Simulation summary

Q: What does DFT-PBEsol give for adsorbed atomic N on the (110) surface of Mo in Im-3m (unreconstructed, with the step along [1-11], on the vicinal (5 4 -1) surface with terraces 11.5 Å wide, one N per 8.1 Å of step, with N at the step, bonded to 2 Mo of the step's edge and 1 Mo of the terrace) (remark: converged only to about 0.04 eV)?
A: The change in the work function from the clean surface's is 0.18 eV.

Task: estimate the DFT-PBEsol result for the solute Au on the (0001) surface of Ru in P63/mmc (unreconstructed, with the B step (close-packed, with a triangular microfacet), on the vicinal (01-19) surface with terraces 10.5 Å wide on average, between A and B steps in turn, one Au per 8.1 Å of step, with Au attached to the step as an adatom) (remark: converged only to about 0.04 eV).
Answer: change in the work function from the clean surface's 0.03 eV

Task: estimate the DFT-PBEsol result for the Al impurity on the (111) surface of Cu in #225 (Al adatom at an hcp hollow site on the terrace, unreconstructed vicinal (557) surface, A-type steps, terrace width 12.4 Å, one Al per 7.6 Å of step length) (remark: converged only to about 0.04 eV).
Answer: change in the work function from the clean surface's -0.25 eV